gas-phase reaction SiH₃N(CH₃)₂ + Al(C₂H₅)₃ → SiH₂(CH₂CH₃)(N(CH₃)₂) + AlH(C₂H₅)₂ by ωB97M-V//ωB97X-D3(BJ) (remark: not checked against measurements) -> molar reaction enthalpy ΔrH at T = 298 K -11.6 kJ mol⁻¹, free enthalpy of reaction ΔrG at 100 °C and 1 bar -13.0 kJ mol⁻¹, free enthalpy of reaction ΔrG at 200 °C and 1 bar -13.6 kJ mol⁻¹, free enthalpy of reaction ΔrG at 300 °C and 1 bar -14.3 kJ mol⁻¹, free enthalpy of reaction ΔrG at 400 °C and 1 bar -15.0 kJ mol⁻¹
gas-phase reaction Ta(NtBu)(NEt2)3 + H2 → Ta(NtBu)H(NEt2)2 + HNEt2 by ωB97M-V//PBE0-D3(BJ) (remark: not checked against measurements) -> ΔH(298 K) of reaction 76.7 kJ mol⁻¹, reaction free energy at 298 K and 1 bar 56 kJ mol⁻¹, reaction free energy at 500 K and 1 bar 40 kJ mol⁻¹, reaction free energy at 700 K and 1 bar 25 kJ mol⁻¹
gas-phase reaction CH3NCNCH3 → CH3NC + CH3N by ωB97M-V//PBE0-D3(BJ) (remark: not checked against measurements) -> enthalpy change for the reaction at 298 K 318.8 kJ mol⁻¹
the gas-phase reaction Li(NEt2) → LiH + EtN=CHMe by r2SCAN-D4//PBE0-D3(BJ) (remark: not checked against measurements) -> ΔH(298 K) of reaction 142.0 kJ mol⁻¹
gas-phase reaction IrCl(CO)2 + H2 → IrH(CO)2 + HCl by r2SCAN-D4//PBE0-D3(BJ) (remark: not checked against measurements) -> ΔH(298 K) of reaction 114.4 kJ mol⁻¹
gas-phase formation of InHF₂ and AlH₂F from InF₃ and AlH₃ via ligand exchange by CCSD(T)//ωB97X-D3(BJ) (remark: not checked against measurements) -> molar reaction enthalpy ΔrH at T = 298 K -172.6 kJ mol⁻¹
the gas-phase ligand exchange SiHCl3 + SiH2I2 → SiHCl2I + SiH2ClI by ωB97M-V//ωB97X-D3(BJ) (remark: not checked against measurements) -> molar reaction enthalpy ΔrH at T = 298 K 6.1 kJ mol⁻¹, free enthalpy of reaction ΔrG at 100 °C and 1 bar -0.1 kJ mol⁻¹, free enthalpy of reaction ΔrG at 200 °C and 1 bar -1.8 kJ mol⁻¹, free enthalpy of reaction ΔrG at 300 °C and 1 bar -3.6 kJ mol⁻¹, free enthalpy of reaction ΔrG at 400 °C and 1 bar -5.3 kJ mol⁻¹
protolytic elimination of HF from SiF₄ + HCl to form SiClF₃ in the gas phase by CCSD(T)//ωB97X-D3(BJ) -> molar reaction enthalpy ΔrH at T = 298 K 60.2 kJ mol⁻¹
protolytic elimination of CH₄ from In(CH₃)₃ + HI to form In(CH₃)₂I in the gas phase by PW6B95-D3(BJ)//ωB97X-D3(BJ) -> molar reaction enthalpy ΔrH at T = 298 K -191.2 kJ mol⁻¹
gas-phase reaction Mg(NEtMe)2 + H2O → Mg(NEtMe)(OH) + HNEtMe by ωB97M-V//PBE0-D3(BJ) (remark: not checked against measurements) -> ΔH(298 K) of reaction -62.1 kJ mol⁻¹, reaction free energy at 298 K and 1 bar -78 kJ mol⁻¹, reaction free energy at 500 K and 1 bar -90 kJ mol⁻¹, reaction free energy at 700 K and 1 bar -102 kJ mol⁻¹
gas-phase ligand exchange Al(CH3CH(CH3)O)(CH3)2 + Si2H6 → AlH(CH3)2 + CH3CH(CH3)OSiH2SiH3 by ωB97M-V//ωB97X-D3(BJ) (remark: not checked against measurements) -> molar reaction enthalpy ΔrH at T = 298 K 61.8 kJ mol⁻¹, free enthalpy of reaction ΔrG at 100 °C and 1 bar 60.7 kJ mol⁻¹, free enthalpy of reaction ΔrG at 200 °C and 1 bar 60.3 kJ mol⁻¹, free enthalpy of reaction ΔrG at 300 °C and 1 bar 59.8 kJ mol⁻¹, free enthalpy of reaction ΔrG at 400 °C and 1 bar 59.3 kJ mol⁻¹
the gas-phase reaction Al(MeCp)Cl2 → Al(MeCp)Cl + Cl by r2SCAN-D4//PBE0-D3(BJ) (remark: not checked against measurements) -> enthalpy change for the reaction at 298 K 465.7 kJ mol⁻¹
gas-phase addition of BH₃ to OsO₄ to form OsH(O)₃(BH₂O) by PW6B95-D3(BJ)//ωB97X-D3(BJ) (remark: not checked against measurements) -> molar reaction enthalpy ΔrH at T = 298 K -75.9 kJ mol⁻¹
vapor-phase conversion of IrCl(CO)₃ into IrHCl₂(CO)₃ via HCl oxidative addition by ωB97M-V//ωB97X-D3(BJ) (remark: this method missed its lab check on transition metals' reaction enthalpies; the path may end in a higher isomer of the product) -> molar reaction enthalpy ΔrH at T = 298 K -28.0 kJ mol⁻¹, free enthalpy of reaction ΔrG at 100 °C and 1 bar 26.8 kJ mol⁻¹, free enthalpy of reaction ΔrG at 200 °C and 1 bar 41.7 kJ mol⁻¹, free enthalpy of reaction ΔrG at 300 °C and 1 bar 56.7 kJ mol⁻¹, free enthalpy of reaction ΔrG at 400 °C and 1 bar 71.6 kJ mol⁻¹
gas-phase ligand exchange Ni(CH2CHCH2)Cp + Al(CH3)3 → Ni(CH3)Cp + Al(CH2CHCH2)(CH3)2 by r2SCAN-D4//ωB97X-D3(BJ) (remark: not checked against measurements) -> molar reaction enthalpy ΔrH at T = 298 K 135.4 kJ mol⁻¹
gas-phase reaction WOI → WO + I by r2SCAN-D4//PBE0-D3(BJ) (remark: not checked against measurements; spin-orbit coupling is treated only roughly; a ground state's spin is unsure) -> enthalpy change for the reaction at 298 K 345.4 kJ mol⁻¹